{"formula": "Cs3Al2Sb3", "sg": "P21/m", "case": "Cr on Al's site", "xc": "HSE06", "ε(1+/0) − Ev [eV]": 0.27, "Ec − ε(1+/0) [eV]": 0.99, "ε(0/1−) − Ev [eV]": 0.58, "Ec − ε(0/1−) [eV]": 0.68, "ε(1−/2−) − Ev [eV]": 1.23, "Ec − ε(1−/2−) [eV]": 0.02}
{"formula": "SbO2F", "sg": "Cc", "case": "C_O center, site 4a at 0.24 0.38 0.26", "xc": "r2SCAN with HSE06 band edges", "remark": "further charges may be stable", "PL FWHM (300 K, hole capture, initial charge +2) [eV]": 0.62}
{"formula": "wurtzite gallium nitride", "case": "K_i center", "xc": "r2SCAN with HSE06 band edges", "ε(1+/0) − Ev [eV]": 3.17, "Ec − ε(1+/0) [eV]": 0.03}
{"formula": "Fe11Si", "sg": "Cmmm", "case": "(010) slab, Fe3Si termination above 4 Fe and, on the other side, 4 Fe termination above 4 Fe", "xc": "r2SCAN", "mean surface excess energy per unit area [J m-2]": 2.37, "mean direction-averaged surface stress (tensile positive) [N/m]": 1.6}
{"formula": "Sr4RhO6", "sg": "R-3c", "case": "V_O^{×} center, O-rich", "xc": "r2SCAN", "formation energy before geometry optimization [eV]": 4.21, "change in total magnetic moment [Bohr magnetons]": -2}
{"formula": "CoGeTe3", "sg": "R-3", "case": "(0001) surface, ending in 3 Te over Ge", "xc": "r2SCAN+rVV10", "surface formation energy [J m-2]": 0.17}
{"formula": "NiSi64", "sg": "P-43m", "case": "(111) slab, 16 Si termination above 16 Si and Ni", "xc": "r2SCAN", "workfunction [eV]": 4.68}
{"formula": "wurtzite aluminum arsenide", "sg": "P63mc", "case": "V_As center", "xc": "r2SCAN with HSE06 band edges", "remark": "further charges may be stable", "E_ZPL (hole capture, initial charge 0) [eV]": 1.25, "Franck-Condon shift dFC for capture of a hole by a center of charge 0 [eV]": 0.53, "mean phonon energy ħω for hole capture at q = 0 [meV]": 25, "lower bound on the HR factor for hole capture at charge 0": 21.3, "classical barrier height Eb for nonradiative h⁺ capture at q = 0 [eV]": 0.24, "free-to-bound emission peak (radiative hole capture, initial q = 0) [eV]": 0.72}
{"formula": "spinel silicon nitride", "case": "As_Si center, site 8a at 0.12 0.12 0.12, in the growth that favours it most", "xc": "r2SCAN with HSE06 band edges", "remark": "further charges may be stable", "formation energy E_f of the defect with charge +1 for a Fermi level at the top of the valence band [eV]": 0.54, "formation energy E_f of the defect with charge -1 for a Fermi level at the top of the valence band [eV]": 8.95, "formation energy E_f of the defect with charge -2 for a Fermi level at the top of the valence band [eV]": 13.77, "formation energy E_f of the defect with charge -3 for a Fermi level at the top of the valence band [eV]": 19.26}
{"formula": "CdZn4Se5", "sg": "I-4m2", "case": "selenium diffusing interstitially, path: the easiest", "xc": "r2SCAN on a learned potential's paths", "activation energy for migration [eV]": 0.31}
{"formula": "KNa2CuO2", "sg": "I4mm", "case": "(100) slab, KNa2CuO2 termination above KNa2CuO2", "xc": "r2SCAN", "filled surface-state level above Ev [eV]": 0.15, "unoccupied surface-state depth (Ec − Ess) [eV]": 0.62, "mean in-plane tensile surface stress [N/m]": 0.2}
{"formula": "IrSbTe", "sg": "P213", "case": "Te vacancy, in the growth that favours it most", "xc": "r2SCAN with HSE06 band edges", "remark": "further charges may be stable", "formation energy for EF in the middle of the band gap [eV]": 3.20}
{"formula": "MgCd2S3", "sg": "Cmc21", "case": "(100) slab, CdS termination above MgS, from the bulk band edges", "xc": "r2SCAN", "valence band maximum below the vacuum level [eV]": 6.67}
{"formula": "sodium orthostannate", "sg": "P-1", "case": "(010) slab, O termination above O and 2 Na, from the bulk band edges", "xc": "r2SCAN", "electron affinity χ [eV]": 3.81}
{"formula": "half-Heusler ScPdSb", "sg": "F-43m", "case": "(111) surface, ending in Sc over Pd", "xc": "r2SCAN", "workfunction [eV]": 3.42}
{"formula": "Sr2Cu(AsO4)2", "sg": "C2/m", "case": "(001) surface, ending in O over O and Sr", "xc": "r2SCAN", "surface relaxation Δz of the outer O atoms (relative to the slab center, outward positive) [Å]": -0.09}
{"formula": "ottemannite tin sesquisulfide", "case": "Cl_S center, site 4c at 0.28 0.25 0.71", "xc": "r2SCAN+rVV10 with HSE06 band edges", "remark": "further charges may be stable", "PL FWHM (300 K, hole capture, initial charge -1) [eV]": 0.36}
{"formula": "Ca2SnGe2", "sg": "P4/mbm", "case": "calcium vacancy hopping, path: the easiest", "xc": "r2SCAN on a learned potential's paths", "activation energy for migration [eV]": 1.21}
{"formula": "Ca2Ge0.625Si0.375O4", "sg": "Pnma", "case": "randomly mixed alloy", "xc": "HSE06", "computed band gap with SOC [eV]": 5.56, "computed Eg (direct) [eV]": 5.77, "computed band-gap bowing [eV]": 0.33}
{"formula": "GeV2O6", "sg": "P-1", "case": "(001) slab, O termination above V", "xc": "r2SCAN", "sphere-integrated magnetic moment of the topmost vanadium atoms [Bohr magnetons]": 0.72}
{"formula": "La4SnBi2", "sg": "I-42d", "case": "(110) surface, ending in half a plane of La over Bi", "xc": "r2SCAN+rVV10", "workfunction [eV]": 2.91}
{"formula": "Y3ScO6", "sg": "Cmc21", "case": "Mg_Sc center", "xc": "DD-RSH-CAM", "remark": "further charges may be stable", "ε(1+/1−) − Ev [eV]": 1.73, "Ec − ε(1+/1−) [eV]": 5.05}
{"formula": "Sr2YCu2GaO7", "sg": "Ima2", "case": "(411) slab, Sr termination above Cu2O4 (out of Cu2O5) and Y2O, from the bulk band edges", "xc": "r2SCAN", "electron affinity χ [eV]": 4.06}
{"formula": "HfTi7N8", "sg": "Fm-3m", "case": "(110) slab, Ti4N4 termination above HfTi3N4 and, on the other side, HfTi3N4 termination above Ti4N4", "xc": "r2SCAN", "mean surface excess energy per unit area [J m-2]": 2.94, "mean direction-averaged surface stress (tensile positive) [N/m]": 1.1}
{"formula": "PdSe2O5", "sg": "C2/c", "case": "Cu_i center", "xc": "r2SCAN+rVV10 with HSE06 band edges", "remark": "further charges may be stable", "ε(1+/0) − Ev [eV]": 2.01, "Ec − ε(1+/0) [eV]": 0.85}
{"formula": "Sm3MnAlS7", "sg": "P63", "case": "(11-20) slab, Sm termination above SmS2", "xc": "r2SCAN", "remark": "4f moments left out", "sphere-integrated magnetic moment of the topmost manganese atoms [Bohr magnetons]": 4.16}
{"formula": "baddeleyite-type hafnium oxide", "case": "Ca_Hf–Si_Hf", "xc": "HSE06", "remark": "some electrons of Ca_Hf–Si_Hf(-3) may be the host's own", "net magnetic moment of the defect with charge -3 [Bohr magnetons]": 1}
{"formula": "zinc-blende gallium phosphide", "sg": "F-43m", "case": "O_P–V_P", "xc": "HSE06", "remark": "O_P–v_P(-1) can rearrange into a lower defect; the host may rearrange around O_P–v_P(-1); O_P–v_P can rearrange into a lower defect", "net magnetic moment of the defect with charge -1 [Bohr magnetons]": 1}
{"formula": "NiS2O6F2", "sg": "P-3", "xc": "r2SCAN+U+rVV10", "M_tot (monolayer) [μB per formula unit]": 2, "layer thickness between outermost atomic planes [Å]": 6.20, "single-layer strain on separation from the parent crystal [%]": -0.3, "centre-to-centre layer separation in the crystal [Å]": 6.68, "d_min (interlayer, atom to atom) [Å]": 2.87}
{"formula": "ZnIn2Te3Se", "sg": "P1", "case": "(001) surface, ending in half a plane of In over 2 Te, from the bulk band edges", "xc": "HSE06", "electron affinity χ [eV]": 3.60}
{"formula": "quartz (silica)", "sg": "P3221", "case": "Ga_Si–P_Si", "xc": "PBE0", "binding energy (positive = bound) for (Ga_Si–P_Si)^{•} from Ga_Si^{×} + P_Si^{•} [eV]": 0.52, "binding energy (positive = bound) for (Ga_Si–P_Si)^{×} from Ga_Si′ + P_Si^{•} [eV]": 1.43}
{"formula": "alpha-MoO3", "sg": "Pnma", "case": "interstitial H", "xc": "r2SCAN+rVV10 with HSE06 band edges", "remark": "further charges may be stable", "ε(1+/0) − Ev [eV]": 2.14, "Ec − ε(1+/0) [eV]": 1.14}